Computed values

Sn$_{3}$Ir$_{2}$Zr$_{3}$ [P$\bar{6}$2m] by r2SCAN meta-GGA -> average Bader volume of Zr 14.0 Å^3, average Bader volume of Ir 23.6 Å^3, average Bader volume of Sn 24.2 Å^3
Bi$_{2}$YTl$_{3}$S$_{6}$ [C2/m] by HSE06 hybrid DFT -> theoretical minimum vertical gap between the valence and conduction bands 1.96 eV, theoretical electronic band gap E$_{g}$ with SOC included 1.16 eV, theoretical direct gap E$_{g}$,dir with spin-orbit coupling included 1.57 eV